r²SCAN+U+rVV10 predicts that MnH2P3O10·2H2O (P2/c) has a hull distance of 20 meV per atom and a crystallographic density D$_x$ of 2.50 g/cm3. r²SCAN+rVV10 gives C$_{10}$H$_{12}$BrNO$_3$S (P2$_1$) a hull distance of 282 meV per atom, an E$_{coh}$ of 4.61 eV per atom and a crystallographic density D$_x$ of 1.80 g/cm3.